α-cristobalite SiO2(101) with 4.9 single silanols per nm², band of the symmetric C-H stretch of CH3 bonded to C (2 modes per cell) at the reacting site after the step O-H* + Hf(MeCp)2Me(OMe) → O-Hf(MeCp)2(OMe)* + CH4, 1.6 nm² cell | r2SCAN+rVV10 (remark: not checked against measurements; the product may have lower forms) | infrared intensity I⊥ (per cell, field perpendicular to the surface plane) 2.9 km/mol
hydrogen-terminated Si(110) surface, band of the bend of GeH bonded to Ge and two Si (4 modes per cell) at the reacting site before the step H* + H* → H2(g) (at two bonded surface atoms (Ge-H and Ge-H)), 1.3 nm² cell | PBEsol (remark: not checked against measurements) | infrared intensity I⊥ (per cell, field perpendicular to the surface plane) 1.8 km/mol